Computed values

rhombohedral Cu3Si2 (space group R-3m), neutral silicon-on-copper antisite defect (SiCu) (next to 6 Cu and 6 Si), supercell of 35 atoms, under silicon-rich conditions / vdW-DF3-opt2 (remark: doubtful: it includes the strain energy of another functional's geometry) / formation enthalpy: 1.33 eV